Simulation summary

We ran PBEsol on a single Ti adatom on graphene under 1.5% of biaxial tension (remark: the same calculation in r2SCAN+rVV10 missed its lab check on barriers; a closer site of lower spin may have been missed) and found that its hopping diffusion barrier in the easiest direction is 0.707 eV.
When dissolved Cd in W2C (P-31m) (rich limits set by the pure elements or spontaneous vacancies, ignoring other compounds) is calculated with r2SCAN (remark: not checked against measurements), the equilibrium activation energy of diffusion as an interstitial, from its most stable site (W-rich) is 5.97 eV and the equilibrium activation energy of diffusion as an interstitial, from its most stable site (C-rich) is 6.01 eV.
We ran PBEsol ΔSCF on r2SCAN+rVV10 geometries on a C atom (in a molecule with no bond to the surface; bonded to 3 H and C; one of 2 alike) of intact adsorbed ZnEt2 on silylated SiO2 (α-cristobalite, (101) face) with 2.4 –OSi(CH₃)₃ and 2.4 residual OH per nm² (θ = 0.61 nm⁻²) (remark: its lab check passed, but had no case like this; one of several forms of this termination) and found that its core-level C 1s binding energy (from the vacuum level of the adsorbate-free surface, calibrated to one measured line) is 288.99 eV.
We ran ωB97X-D3(BJ) on the SiH(CH3)3 + Cl → Si(CH3)3 + HCl abstraction transition state in the gas phase (via the spin-doublet route) and found that its magnitude of the imaginary frequency is 256 cm-1, its Si-Cl distance (additional bond between the two reactants) is 3.27 Å, its Si-Cl Mayer bond order (additional bond between the two reactants) is 0.18, its total Hirshfeld charge on the first reactant's atoms is 0.25 e and its net spin population on the first reactant's atoms is 0.61.
When Nb diffusion along the coincidence interface of Ru(0001) with Ti-terminated TiN(111) (16:13 coincidence cell, rotation angle 13.9°, TiN strained by 0.3% and 0.3%) is calculated with RPBE (remark: the same calculation in r2SCAN missed its lab check; an idealized interface), the migration barrier of the pair of substitutional Nb and a vacancy on Ru sites (along [2-1-10]) is 2.44 eV and the migration barrier of the pair of substitutional Nb and a vacancy on Ru sites (along [01-10]) is 2.44 eV.
When a surface O atom (bonded to 3 Hf, and to Ta of the adsorbate; 1.3 Å below the adsorbate-free surface's top heavy atom) beside the adsorbed product of the step O-Ta(NtBu)(NEt2)2* + H2O → O-Ta(NtBu)(NEt2)(OH)* + HNEt2 (earlier: Ta(NtBu)(NEt2)3 binds at O-H and loses NEt2 as HNEt2) on hydroxylated (-111) face of monoclinic-phase HfO2 bearing 2.3 terminal and 2.3 bridging OH groups per square nanometer (θ = 0.76 nm⁻²) is calculated with r2SCAN+rVV10 (remark: the product may have lower forms), the shortest bond length O-Hf is 2.21 Å, the longest bond length O-Hf is 2.26 Å and the bond length O-Ta (to the adsorbate) is 2.06 Å.
When an O atom (bonded to 1 Mg at 2.09 Å, 2 Zr at 2.12 to 2.22 Å and 1 Hf at 2.12 Å; bonded to the added Mg; 3.8 Å into the orthorhombic Hf0.5Zr0.5O2 from the electrode's outer plane that the polarization points towards) at Mg on Hf's site (3.0 Å into the orthorhombic Hf0.5Zr0.5O2 from the electrode's outer plane that the polarization points towards) in a stack of TiN(111)/o-Hf0.5Zr0.5O2/TiN(111) capacitor with 5.6 excess O atoms/nm² is calculated with PBEsol ΔSCF on r2SCAN geometries (remark: atoms' shifts narrowly missed their lab check; one small model of the interface; the oxide has a head-to-head domain wall; the shift's zero is unsure by a few tenths of an eV), the core-level O 1s binding-energy shift (relative to the mean line 3 to 5.5 Å from the metal in the orthorhombic Hf0.5Zr0.5O2 without the defect) is -0.05 eV, the initial-state part of the O 1s shift (relative to the mean line 3 to 5.5 Å from the metal in the orthorhombic Hf0.5Zr0.5O2 without the defect) is -0.09 eV and the final-state (screening) part of the O 1s shift (relative to the mean line 3 to 5.5 Å from the metal in the orthorhombic Hf0.5Zr0.5O2 without the defect) is 0.04 eV.
We ran harmonic transition-state theory on r2SCAN+rVV10//rev-vdW-DF2 on the reaction Si2H6* → SiH3SiH2* + H* on Si-terminated IrSi(011) (axes b < a < c) precovered with 4.4 PF3 per nm² (in-plane cell area 1.57 nm²) (remark: the same calculation in rev-vdW-DF2 missed its lab check on clean surfaces' barriers; the saddle has no imaginary mode on a rigid slab) and found that its log10 of the forward rate constant in s⁻¹ (200 °C) is 10.4, its log10 of the forward rate constant in s⁻¹ (300 °C) is 10.4 and its log10 of the forward rate constant in s⁻¹ (400 °C) is 10.4.
We ran HISS on near-interface N_O with added H in a-SiO2/a-InGaZnO4 (model 2) (1.5 Å from interface 1 on the amorphous InGaZnO4 side) (remark: one site in one model; the passivant doesn't stay bonded at the defect; includes a wider rearrangement of the stack; an unsure charge correction; the same calculation in HSE06 missed its lab check) and found that its transition level above valence band of amorphous InGaZnO4 (+5/0) is 2.10 eV.
We ran harmonic transition-state theory on RPBE//rev-vdW-DF2 on the dissociation of adsorbed (CH3)3CNH2 into adsorbed (CH3)3CNH and H on C6H6-precovered Mo(110) (1.7 C6H6 per nm²) (in-plane cell area 1.75 nm²) (remark: any barrier to entering the layer is left out; may be too fast, as any rise to the separated fragments isn't counted) and found that its log10 of the reaction probability per collision from the gas (300 °C, if the layer doesn't block it) is -12.5.
When a Zn vacancy with added 2 H near the interface of amorphous Al2O3 on ZnO(11-20) (within ZnO, 2.3 Å from interface no. 1) is calculated with HSE06 (remark: one site in one model), the net spin moment (charge state 0) is 0.00 μB.
When F_i in ZnInGaO4 (R3m, no. 160) (ordered model, q = -1) is calculated with r2SCAN + T-matrix (remark: not checked against measurements; the defect's scattering is probably a little low; a charged defect's resonance can depend on the cell's size; the real, disordered material conducts heat much less well), the lowest resonant phonon-scattering frequency (sharp or broad, from the scattering phase shifts) is 4.1 THz.
We ran HSE06 on r2SCAN geometries on an H atom (of a hydroxyl; nearest O at 0.982 and 1.76 Å; its O has Ga at 1.86 Å (which has 5 O), In at 2.26 Å (6 O)) at interstitial H (charge +1; as a hydroxyl; nearest metals Ga at 2.3 Å, Ga at 2.5 Å, Ga at 2.7 Å, In at 2.9 Å and In at 3.1 Å) in amorphous In-Ga oxide (In:Ga = 1:5) (remark: such values missed their lab check, which had only other elements; a learned potential made the glass) and found that its quadrupole coupling C_Q of ²H is 0.239 MHz and its field-gradient asymmetry η is 0.03.
We ran optB88-vdW//rev-vdW-DF2 on Si(CH3)3(N(C(CH3)(NCH3))(CH3))* → Me-amd* + Si(CH3)3* on Co(0001) (Me-amd: N,N'-dimethylacetamidinate) (remark: the same calculation in rev-vdW-DF2 missed its lab check) and found that its activation barrier from the adsorbed reactant is 1.01 eV and its energy of the transition state relative to the gas-phase reactant is -0.43 eV.
We ran PBEsol on HSE06 geometries on C on B's site next to O on N's site in BN (F-43m) (charge +1, spin 1/2, about C3v symmetry, nucleus: B with 1 O at 1.53 Å and 3 N at 1.53 to 1.55 Å, 2.91 Å from the atom with the most spin, mean of 3 alike) and found that its isotropic ¹¹B hyperfine coupling a is -1.19 MHz, its axial ¹¹B hyperfine coupling b (A∥ = a + 2b) is 1.06 MHz, its quadrupole coupling eQVzz/h of ¹¹B is 1.31 MHz and its net spin on the atom (in its Voronoi cell) is 0.002 electrons.
We ran DD-PBE0 on HSE06 geometries on vanadium (V, which isn't a vacancy) on Al's site in wurtzite AlN (P63mc) (charge +1, spin 1/2, about Cs symmetry, nucleus: Al with 4 N at 1.88 to 1.92 Å, 3.12 Å from the atom with the most spin) (remark: sensitive to the k-mesh; rough, as it's sensitive to the k-mesh; the isotropic part lacks core polarization) and found that its isotropic ²⁷Al hyperfine coupling a is 0.38 MHz and its axial ²⁷Al hyperfine coupling b (A∥ = a + 2b) is 0.48 MHz.